With r2SCAN + transition-state theory, we obtain for interstitial H in amorphous In-Ga-Sn-Zn oxide (In:Ga:Sn:Zn = 2:1:1:2) (mean over samples) (remark: a learned potential made the glass; the activation energy is too high, to judge by measurements on In-Ga-Zn oxides) an Ea from an Arrhenius fit of the defect diffusivity over 100–400 °C, charge state +1 of 1.22 eV.

Calculations on hydrogen interstitial defect in amorphous In-Al-Zn oxide of metal composition In:Al:Zn = 3:1:2 (number of atoms: 154, sample index: 2) with DD-PBE0 + transition-state theory with r2SCAN prefactors (remark: a learned potential made the glass; the activation energy is too high, to judge by measurements on In-Ga-Zn oxides) yield an Ea from an Arrhenius fit of the defect diffusivity over 100–400 °C, charge state +1 of 1.34 eV and a log₁₀(D₀ / cm² s⁻¹) for charge state +1, 100–400 °C of -1.0.

Calculations on hydrogen interstitial (H_i) in amorphous In-Mg oxide with In:Mg = 5:1 (number of atoms: 145, sample index: 6) with HISS + transition-state theory with r2SCAN prefactors (remark: a learned potential made the glass; the activation energy is too high, to judge by measurements on In-Ga-Zn oxides) yield an Ea from an Arrhenius fit of the defect diffusivity over 100–400 °C, charge state +1 of 1.49 eV and a log₁₀(D₀ / cm² s⁻¹) for charge state +1, 100–400 °C of -1.4.

With HSE06 (relaxed in HSE06) + transition-state theory with r2SCAN prefactors, we obtain for hydrogen interstitial defect in amorphous In-Ga-Sn oxide of metal composition In:Ga:Sn = 4:1:1 (number of atoms: 155, sample index: 5) (remark: a learned potential made the glass; the activation energy is too high, to judge by measurements on In-Ga-Zn oxides) an Ea from an Arrhenius fit of the defect diffusivity over 100–400 °C, charge state +1 of 1.42 eV and a log₁₀(D₀ / cm² s⁻¹) for charge state +1, 100–400 °C of -1.1.